Computed values

triclinic Ba$_3$Nb$_2$O$_2$(PO$_4$)$_4$ (#2), conduction electrons
functional: HSE06 + SOC
remark: The electrons are so heavy that they may hop rather than move in bands, which the calculation assumes
Seebeck coefficient at 600 K (doping 1e+18 per cm³): -776 μV/K
Seebeck coefficient at 600 K (doping 1e+19 per cm³): -577 μV/K
Seebeck coefficient at 600 K (doping 1e+20 per cm³): -378 μV/K
Seebeck coefficient at 600 K (doping 1e+21 per cm³): -171 μV/K

tetragonal Zr$_2$Pt$_2$AlSb (#122), conduction electrons
functional: HSE06 + SOC
Seebeck coefficient at 600 K (doping 1e+18 per cm³): -666 μV/K
Seebeck coefficient at 600 K (doping 1e+19 per cm³): -468 μV/K
Seebeck coefficient at 600 K (doping 1e+20 per cm³): -276 μV/K
Seebeck coefficient at 600 K (doping 1e+21 per cm³): -107 μV/K

tetragonal SrCuSF (#129), conduction electrons
functional: r2SCAN + SOC
Seebeck coefficient at 600 K (doping 1e+18 per cm³): -455 μV/K
Seebeck coefficient at 600 K (doping 1e+19 per cm³): -261 μV/K
Seebeck coefficient at 600 K (doping 1e+20 per cm³): -100 μV/K

orthorhombic Mg$_2$AlTaN$_4$ (#31), holes in the valence band
functional: r2SCAN + SOC
Seebeck coefficient at 600 K (doping 1e+18 per cm³): 774 μV/K
Seebeck coefficient at 600 K (doping 1e+19 per cm³): 576 μV/K
Seebeck coefficient at 600 K (doping 1e+20 per cm³): 381 μV/K
Seebeck coefficient at 600 K (doping 1e+21 per cm³): 201 μV/K

LaGaOS2 (Pbcm), holes
functional: r2SCAN + SOC
Seebeck coefficient at 600 K (doping 1e+18 per cm³): 682 μV/K
Seebeck coefficient at 600 K (doping 1e+19 per cm³): 484 μV/K
Seebeck coefficient at 600 K (doping 1e+20 per cm³): 286 μV/K
Seebeck coefficient at 600 K (doping 1e+21 per cm³): 95 μV/K

monoclinic Sr$_2$LaTaO$_6$ (#14), holes in the valence band
functional: HSE06 + SOC
remark: The holes are so heavy that they may hop rather than move in bands, which the calculation assumes
Seebeck coefficient at 600 K (doping 1e+18 per cm³): 823 μV/K
Seebeck coefficient at 600 K (doping 1e+19 per cm³): 624 μV/K
Seebeck coefficient at 600 K (doping 1e+20 per cm³): 426 μV/K
Seebeck coefficient at 600 K (doping 1e+21 per cm³): 226 μV/K

tetragonal BaAlGeF (#129), holes in the valence band
functional: r2SCAN + SOC
remark: The undoped crystal's own electrons and holes change the coefficient by 10 μV/K or more up to 10²⁰ per cm³ at 300 K, up to 10²¹ at 600 K and up to 10²¹ at 900 K, and the second set's often at heavier doping and lower temperature too. Those values hang on the overlap, and on giving electrons and holes the same relaxation time. r2SCAN can close a real gap. HSE06 gives these bands no gap
Seebeck coefficient at 600 K (doping 1e+18 per cm³): 33 μV/K
Seebeck coefficient at 600 K (doping 1e+19 per cm³): 34 μV/K
Seebeck coefficient at 600 K (doping 1e+20 per cm³): 40 μV/K
Seebeck coefficient at 600 K (doping 1e+21 per cm³): 36 μV/K

orthorhombic HfP$_2$S$_6$ (#43), conduction electrons
functional: r2SCAN + SOC
Seebeck coefficient at 600 K (doping 1e+18 per cm³): -707 μV/K
Seebeck coefficient at 600 K (doping 1e+19 per cm³): -508 μV/K
Seebeck coefficient at 600 K (doping 1e+20 per cm³): -311 μV/K
Seebeck coefficient at 600 K (doping 1e+21 per cm³): -119 μV/K

rhombohedral As$_2$TeSe$_2$ (#160), conduction electrons
functional: r2SCAN + SOC
remark: The undoped crystal's own electrons and holes change the coefficient by 10 μV/K or more up to 10¹⁸ per cm³ at 600 K and up to 10¹⁹ at 900 K, and the second set's often at heavier doping and lower temperature too. Those values hang on the gap, and on giving electrons and holes the same relaxation time. r2SCAN usually makes a gap too narrow. HSE06 gives these bands a gap of 0.69 eV
Seebeck coefficient at 600 K (doping 1e+18 per cm³): -415 μV/K
Seebeck coefficient at 600 K (doping 1e+19 per cm³): -335 μV/K
Seebeck coefficient at 600 K (doping 1e+20 per cm³): -173 μV/K
Seebeck coefficient at 600 K (doping 1e+21 per cm³): -88 μV/K

BeSnN2 (Pna21), electrons
functional: HSE06 + SOC
Seebeck coefficient at 600 K (doping 1e+18 per cm³): -409 μV/K
Seebeck coefficient at 600 K (doping 1e+19 per cm³): -219 μV/K
Seebeck coefficient at 600 K (doping 1e+20 per cm³): -75 μV/K

orthorhombic ZnMoTeO$_6$ (#18), conduction electrons
functional: HSE06 + SOC
Seebeck coefficient at 600 K (doping 1e+18 per cm³): -731 μV/K
Seebeck coefficient at 600 K (doping 1e+19 per cm³): -533 μV/K
Seebeck coefficient at 600 K (doping 1e+20 per cm³): -336 μV/K
Seebeck coefficient at 600 K (doping 1e+21 per cm³): -154 μV/K

Ca2BN2Cl (Pnma), electrons
functional: HSE06 + SOC
Seebeck coefficient at 600 K (doping 1e+18 per cm³): -477 μV/K
Seebeck coefficient at 600 K (doping 1e+19 per cm³): -282 μV/K
Seebeck coefficient at 600 K (doping 1e+20 per cm³): -115 μV/K

IrGa3 (P42/mnm), electrons
functional: HSE06 + SOC
Seebeck coefficient at 600 K (doping 1e+18 per cm³): 28 μV/K
Seebeck coefficient at 600 K (doping 1e+19 per cm³): 14 μV/K
Seebeck coefficient at 600 K (doping 1e+20 per cm³): -73 μV/K

cubic MgZn$_3$S$_4$ (#215), conduction electrons
functional: r2SCAN + SOC
Seebeck coefficient at 600 K (doping 1e+18 per cm³): -389 μV/K
Seebeck coefficient at 600 K (doping 1e+19 per cm³): -200 μV/K
Seebeck coefficient at 600 K (doping 1e+20 per cm³): -65 μV/K

KBN2H6 (P21), holes
functional: r2SCAN + SOC
remark: The holes are so heavy that they may hop rather than move in bands, which the calculation assumes
Seebeck coefficient at 600 K (doping 1e+18 per cm³): 835 μV/K
Seebeck coefficient at 600 K (doping 1e+19 per cm³): 637 μV/K
Seebeck coefficient at 600 K (doping 1e+20 per cm³): 438 μV/K
Seebeck coefficient at 600 K (doping 1e+21 per cm³): 241 μV/K

tetragonal Cu$_2$MgSnSe$_4$ (copper magnesium tin selenide) (#111), conduction electrons
functional: HSE06 + SOC
Seebeck coefficient at 600 K (doping 1e+18 per cm³): -317 μV/K
Seebeck coefficient at 600 K (doping 1e+19 per cm³): -204 μV/K
Seebeck coefficient at 600 K (doping 1e+20 per cm³): -80 μV/K